Calculated properties

When the reaction Al* + F* + HNMe2(g) → Al(NMe2)* + HF(g) at a top Al atom (originally bonded to 2 O and 2 F) on amorphous Al2O3 with 7.2 F per nm² (1.11 nm² cell) is calculated with rev-vdW-DF2//r2SCAN+rVV10 (remark: not checked against measurements; one patch of a glass that a learned potential made; the surface is metastable, as it has a lower form), the ΔE of ligand uptake is 0.93 eV.
When the reaction SiMe2(NMe2)2 → SiMe2(NMe2)* + NMe2* (SiMe2(NMe2)2 = bis(dimethylamino)dimethylsilane) on bare Co(0001) (0.84 nm² cell) is calculated with r2SCAN+rVV10 (remark: crowded by its periodic images), the Bader charge on the reacting Si atom in the transition state is 2.51 e and the Bader charge on the reacting N atom in the transition state is -1.28 e.
We ran DD-r2SCAN on a carbon divacancy (Vac_{C}–Vac_{C}) in β-CSi (energetically preferred configuration in each charge state) (remark: not checked against measurements) and found that its lowest principal value of the defect elastic dipole, q = +2, Fermi energy at the valence-band maximum (expansion positive) is -19.9 eV, its middle eigenvalue of the elastic dipole tensor, charge state +2, E_F at the valence band maximum (positive for lattice expansion) is -8.3 eV and its P_max(q = +2, E_F = E_VBM), largest eigenvalue of the elastic dipole tensor (positive = expansion) is 18.7 eV.
We ran optB88-vdW//rev-vdW-DF2 on H₂(ads) → 2 H(ads) on Mo(110) with 5.3 preadsorbed Cl atoms per nm² (simulation cell of 1.12 nm² in the surface plane) (remark: not checked against measurements) and found that its Δ_rE for separately adsorbed species is -0.95 eV.
When [TeCl₅]⁻ dissolved in water (distorted square pyramid, spin multiplicity 1) is calculated with B3LYP-D4/C-PCM with no outer waters, the maximum harmonic vibrational wavenumber is 324 1/cm.
We ran HSE06 on an O vacancy in amorphous In-Ga-Zn oxide (In:Ga:Zn = 4:2:3) (remark: a learned potential made the glass; not checked against measurements; the RPA puts such levels lower in energy; leaves out sites that trap nothing; some of its traps are shallow in r2SCAN, and may ionise in a larger cell) and found that its σ of ε(+2/0) over sites is 0.38 eV, its transition energy E(+2/0), standard deviation over sites, after any downhill jump in each charge state is 0.30 eV and its site-to-site spread (SD) of the +2/0 CTL, both charge states held at one site is 0.26 eV.
We ran ωB97M-V//ωB97X-D3(BJ) on the gas-phase reaction IrCl₂Br⁻ → IrCl₂ + Br⁻ (remark: not checked against measurements; a ground state's spin is unsure) and found that its fragmentation energy at 0 K is 2.11 eV.
We ran r2SCAN+rVV10 on a parallel-plate capacitor of wurtzite-type ZnO(0001) with both Pt(111) plates grounded (8 cation layers thick, fcc Pt strained to match the film, abrupt interfaces, single domain, layers numbered along the polarization direction) (remark: not checked against measurements) and found that its polar cation–anion off-centring along the film normal in cation layer 7 is 0.64 Å and its polar cation–anion off-centring along the film normal in cation layer 8 is 0.71 Å.
When Li-Ti co-doped wurtzite AlN with 8.33% Li and 16.7% Ti on the cation sites (zero stress, single Al₃₆Ti₈Li₄N₄₈ SQS, monodomain state) is calculated with PBEsol (remark: the same calculation in r2SCAN+rVV10 missed its lab check), the d33 is 14.1 pm/V, the d31 is -4.9 pm/V, the d15 is -2.6 pm/V and the effective d33,f of a film clamped by its substrate, along c is 9.17 pm/V.
When the band of the rock of NH2 bonded to Ge (one mode per cell) at the reacting site after the step NH3(g) → NH2* + H* (at the two atoms of one dimer (bare Ge and bare Ge)) on Si(001)-(2×1) surface terminated with hydrogen except at the reaction site (lateral cell size 2.4 nm²) is calculated with PBEsol (remark: the product may have lower forms), the harmonic frequency ω is 850 1/cm.
When vacancy-compensated Sc-doped Pca2₁ ZrO₂, Sc on 6.25% of cation sites and vacancies on 1.56% of O sites ((111) growth plane, +1% biaxial strain, disorder represented by a single quasi-random Zr₃₀Sc₂O₆₃ supercell) is calculated with r2SCAN+rVV10, the volume per cation site is 34.27 Å^3, the mean polar shift of the anions from ideal fluorite positions is 0.260 Å and the mean biaxial stress (tension positive) is 3.2 GPa.
When Sb_W at the unstable stacking fault along the 1/2[111̄] slip path on (112) in cubic W in No. 229 is calculated with r2SCAN, the Bader charge on Sb at the site closest to the fault plane is -0.38 e, the shortest interatomic distance from Sb at the site adjacent to the fault plane (closest site) is 2.752 Å, the antimony Bader net charge away from the fault (bulk-like site) is -0.35 e, the shortest interatomic distance to Sb at a site far from the fault is 2.803 Å and the relaxation volume far from the fault is 3.2 Å^3.
When glide on (111) with slip vector 1/2[11̄0] in cubic BN in No. 216 (shuffle set, p = 2×10²⁰ cm⁻³) is calculated with LDA on r2SCAN geometries (remark: not checked against measurements), the unstable stacking fault energy γ_usf with relaxation only normal to the slip plane is 7315 mJ/m².
We ran HSE06 on a threefold-coordinated Si atom with one dangling bond and three Si neighbours, near the interface between SiO₂ and Si(001) (model no. 3) (0.8 Å into the Si from interface 2, total charge +1, reaction: Si-H + H on an anion → bare Si + H2) (remark: one path at one site in one model; the H2 is bound to the site; this method missed its lab check) and found that its TS energy vs. isolated DB⁰ + H₂(g) + h⁺ at the Si VBM is 0.36 eV and its final-state energy minus the summed energies of the lone neutral dangling bond, gas-phase H₂ and a hole at the Si valence band edge is 0.12 eV.
When the gas-phase EI fragmentation SiHBr₂ + e⁻ → [SiBr₂]⁺ + H + 2e⁻ is calculated with CCSD(T)//ωB97X-D3(BJ) (remark: not checked against measurements), the thermochemical onset at 0 K is 11.27 eV.
We ran rev-vdW-DF2 on the loss of one H atom from adsorbed CFCOH to the Cu(111) surface, leaving CFCO* and H* (remark: this method missed its lab check) and found that its activation barrier relative to the adsorbed reactant is 1.43 eV and its transition-state energy relative to the gas-phase reactant is -1.25 eV.
We ran HSE06 on r2SCAN geometries on an In atom (bonded to 5 O at 2.11 to 2.22 Å) in amorphous multicomponent oxide with In, Ga and Zn cations in a mole ratio of 2:1:1 (pristine structure from quench run 5) (remark: such values missed their lab check, which had only other elements; a learned potential made the glass) and found that its ¹¹⁵In NMR quadrupolar coupling parameter C_Q is -168 MHz.
When an O atom (bonded to 4 In; 3.42 Å from the defect) at an O vacancy (charge +2; the missing O was bonded to 3 In; nearest metals In at 2.2 Å, In at 2.2 Å, In at 2.8 Å, In at 3.3 Å and In at 3.6 Å) in amorphous In-Zn-O with In:Zn = 2:1 is calculated with r2SCAN (remark: not checked against measurements; a learned potential made the glass; includes a lasting rearrangement of the glass; without the cell's charged background, about 0.2 eV higher per unit of positive charge; with the core hole its sign may differ), the O 1s XPS binding energy shift (initial-state approximation) referenced to the mean of all O sites in the defect-free film is 0.16 eV and the initial-state ΔBE(O 1s) vs. the same atom without the defect is 0.10 eV.
We ran r2SCAN on O interstitial in amorphous InGaZnO₄ (site with a peroxide local minimum at q = 0, O–cation distances 1.95 Å (Ga) and 2.16 Å (Ga) at one end, 1.99 Å (Zn) and 2.03 Å (Ga) at the other) (remark: a learned potential made the glass; not checked against measurements, and a related check on crystals missed; a single hole may be bound too weakly; one site in one model; includes a lasting rearrangement of the glass) and found that its effective correlation energy U is -1.08 eV.
We ran r2SCAN-D4//ωB97X-D3(BJ) on the product complex of the gas-phase protolysis Cu(iPr-amd) + HCl → CuCl + HiPr-amd (singlet; HiPr-amd: N,N'-diisopropylacetamidine, iPr-amd: N,N'-diisopropylacetamidinate) (remark: not checked against measurements) and found that its relative enthalpy ΔH at 298 K (isolated reactants taken as zero) is -294.4 kJ mol⁻¹.
When the H₂SO₄-promoted aqueous-phase hydrolysis of the Si-O linkage in the Si(OH)₃-OSiH₃ cluster representing SiO₂ (3 additional explicit water molecules, 1 M preassociated etchant, associative pathway) is calculated with ωB97M-V/C-PCM//B3LYP-D4 (remark: this method missed its lab check), the maximum Gibbs energy rise from the reactants or any minimum to a later transition state at 25 °C is 69.6 kJ mol⁻¹ and the per-bond log10 TST rate (rate in s⁻¹) for 1 M preassociated etchant at T = 25 °C is 0.6.
When the gas-phase reaction Hf(MeCp)2(CH3)2 + Si(OH)(NH2)3 → Hf(OSi(NH2)3)(MeCp)(CH3)2 + MeCpH (second reactant: a molecular model of a silanol on nitride; surface modeled: silicon nitride; MeCpH: 1-methylcyclopentadiene) is calculated with transition-state theory with Eckart tunneling on ωB97M-V//ωB97X-D3(BJ) (remark: not checked against measurements; part of the path wasn't followed, so the barrier may be higher), the log₁₀ reaction probability per collision (100 °C, high-pressure limit) is -15.0, the log₁₀ reaction probability per collision (200 °C, high-pressure limit) is -13.5, the log₁₀ reaction probability per collision (300 °C, high-pressure limit) is -12.4 and the log₁₀ reaction probability per collision (400 °C, high-pressure limit) is -11.7.
When the gas-phase reaction Al(N(CH3)2)2(dmap) → Al(CH3N(CH3)CH2CH(CH2)O)(N(CH3)2) + HN(CH3)2 (dmap: 1-dimethylamino-2-propoxide) is calculated with ωB97M-V//PBE0-D3(BJ) (remark: this method missed its lab check on main-group barriers), the ΔH‡(298 K), single step is 214.7 kJ mol⁻¹.
When the gas-phase dissociative ionization e⁻ + SnH2(thf) → SnH2⁺ (as loosely held pieces) + THF + 2 e⁻ (thf: tetrahydrofuran) is calculated with ωB97M-V//ωB97X-D3(BJ) (remark: not checked against measurements), the thermochemical onset at 0 K is 8.43 eV.
When an O atom (bonded to 2 In and 2 Zn; 3.66 Å from the defect) at interstitial H (charge -1; as H on metal; nearest metals In at 1.9 Å, Zn at 1.9 Å, Zn at 3.0 Å, In at 3.1 Å and In at 3.3 Å) in amorphous multicomponent oxide with In, Ga and Zn cations in a mole ratio of 5:1:6 is calculated with r2SCAN (remark: not checked against measurements; a learned potential made the glass; usually not the lowest form at this charge; without the cell's charged background, about 0.2 eV higher per unit of positive charge; with the core hole its sign may differ), the O 1s XPS binding energy shift (initial-state approximation) referenced to the mean of all O sites in the defect-free film is 0.21 eV and the initial-state ΔBE(O 1s) vs. the same atom without the defect is 0.02 eV.
We ran r2SCAN+rVV10 on the reaction Ru(tmm)(CO)3 → Ru(tmm)(CO)2* + CO* (Ru(tmm)(CO)3 = tricarbonyl(trimethylenemethane)ruthenium) at a full inhibitor layer of N,N-dimethylaniline (bound by PhNMe2 → C8H10N* + ½ H2; 1.9 per nm²) on clean Ru(0001) surface (lateral cell area: 1.57 nm²) (remark: the inhibitors move aside, over an unknown barrier) and found that its shorter reacting Ru-C distance at the transition state is 2.03 Å and its reacting Ru-C distance at the transition state (longer of two) is 2.67 Å.
We ran DLPNO-CCSD(T)/CBS//B3LYP-D4 plus ωB97M-V/SMD solvation on the aqueous cleavage of the Si-B bond of Si(OH)3-BH3⁻ (a cluster model of boron-doped silicon) by OH⁻ (3 further explicit waters, etchant at 1 mol/L, an alternative to the lowest path found, dissociative path) (remark: this method missed its lab check; continuum solvation is poor at so high a charge) and found that its maximum Gibbs energy rise from the reactants or any minimum to a later transition state at 25 °C is 164.9 kJ mol⁻¹.
We ran r2SCAN+rVV10//rev-vdW-DF2 on the reaction Rh(acac)(cod)* → Rh(cyclo[CH2CH2CHCHCH2CHCHCH])(acac)* + H* on Rh(111) precovered with 2.5 CH3 per nm² (1.57 nm² cell, acac: acetylacetonate, cod: 1,5-cyclooctadiene) (remark: the same calculation in rev-vdW-DF2 missed its lab check on clean surfaces' barriers; the layer rearranges into a higher form than its reference, and a lower one may exist; the search may have missed a lower arrangement of the layer; the slab's lower magnetic state isn't used) and found that its activation barrier relative to the adsorbed reactant is 0.83 eV.
We ran HSE06 on one N atom replacing one O atom in amorphous In-Zn oxide (In:Zn atomic ratio 1:1) (O site originally coordinated by four In atoms at 2.08, 2.09, 2.26 and 2.33 Å) (remark: a learned potential made the glass; not checked against measurements, and a related check on crystals missed; one site in one model; includes a lasting rearrangement of the glass) and found that its ΔE_rxn of O vacancy filling (½N₂ reference, charge +2 → -1, E_F = E_C, negative when favored) is 2.12 eV.
We ran scalar-relativistic MP2 on the arsenic–strontium neutral-atom pair in isolation (state: lowest found, energy reference: free atoms) (remark: not checked against measurements) and found that its potential energy of interaction with the atoms 1.5 Å apart is 22.32 eV, its potential energy of interaction with the atoms 1.6 Å apart is 15.31 eV, its potential energy of interaction with the atoms 1.8 Å apart is 7.177 eV, its potential energy of interaction with the atoms 2 Å apart is 2.856 eV, its potential energy of interaction with the atoms 2.2 Å apart is 0.877 eV and its potential energy of interaction with the atoms 2.4 Å apart is -0.042 eV.
We ran scalar-relativistic Hartree-Fock on the niobium–gold neutral-atom pair in isolation (different orbitals for different spins, lowest state found) (remark: unlike r2SCAN's) and found that its difference between the numbers of majority- and minority-spin electrons at 0.4 Å is 6, its difference between the numbers of majority- and minority-spin electrons at 0.45 Å is 4 and its difference between the numbers of majority- and minority-spin electrons at 0.6 Å is 6.
We ran rev-vdW-DF2 on subsurface interstitial P under the Si-terminated tetragonal MoSi2(112) surface (1.2 P atoms/nm², most stable site 2.15 to 4.3 Å deep) (remark: this method missed its lab check on pure metals; metastable, as a structure with a displaced host atom lies over 1 eV lower) and found that its ΔE_abs for PH₃(g) → P(abs) + 3/2 H₂(g) (negative if exothermic) is 4.65 eV and its E_rel with respect to P_ads is 5.72 eV.